Crystal; Case; Functional; Remark; Average QTAIM atomic charge of Ba [e]; Average QTAIM atomic charge of Hf [e]; Average QTAIM atomic charge of Zr [e]; Average QTAIM atomic charge of O [e]
t-phase Hf0.5Zr0.5O2 (P42/nmc) with 6.25% Ba (cation-site basis) and 3.12% compensating O vacancies (O-site basis); epitaxially strained to the (111) plane of the polar phase at 0% biaxial strain, in its own lowest-energy orientation, single Hf15Zr15Ba2O62 SQS; r2SCAN+rVV10; the tetragonal cell is distorted, and is tetragonal only on average; 1.55; 2.72; 2.69; -1.36